Simulation summary

Formula, Symmetry, Functional, Result
NaGa2Br3, I4/mmm, r²SCAN with spin–orbit coupling, SOC-induced valence-band spin splitting 0.00 meV; linear spin-splitting coefficient for holes 0.00 eV Å; spin splitting of the conduction band 0.00 meV; conduction band spin splitting parameter αc 0.00 eV Å
orthorhombic Tl2Sr3O6, Pbam, r²SCAN with spin–orbit coupling, SOC-induced valence-band spin splitting 0.00 meV; linear spin-splitting coefficient for holes 0.00 eV Å; spin splitting of the conduction band 0.00 meV; conduction band spin splitting parameter αc 0.00 eV Å
monoclinic C5H8NO3PS, P21/c, r²SCAN with spin–orbit coupling, SOC-induced valence-band spin splitting 0.00 meV; linear spin-splitting coefficient for holes 0.00 eV Å; spin splitting of the conduction band 0.00 meV; conduction band spin splitting parameter αc 0.00 eV Å
KAgCeCl6, P-31c, r²SCAN with spin–orbit coupling, SOC-induced valence-band spin splitting 0.00 meV; linear spin-splitting coefficient for holes 0.00 eV Å; spin splitting of the conduction band 0.00 meV; conduction band spin splitting parameter αc 0.00 eV Å
alpha-BP3N6, -, r²SCAN with spin–orbit coupling, SOC-induced valence-band spin splitting 0.00 meV; linear spin-splitting coefficient for holes 0.00 eV Å; spin splitting of the conduction band 0.00 meV; conduction band spin splitting parameter αc 0.00 eV Å
hexagonal Na3Ca3AlP4, P63mc, r²SCAN with spin–orbit coupling, SOC-induced valence-band spin splitting 0.00 meV; spin splitting of the conduction band 0.00 meV
orthorhombic Na3WO3N, Pmn21, r²SCAN with spin–orbit coupling, SOC-induced valence-band spin splitting 0.00 meV; spin splitting of the conduction band 0.00 meV
monoclinic CsKMoO4, P21/m, r²SCAN with spin–orbit coupling, SOC-induced valence-band spin splitting 0.00 meV; linear spin-splitting coefficient for holes 0.00 eV Å; spin splitting of the conduction band 0.00 meV; conduction band spin splitting parameter αc 0.00 eV Å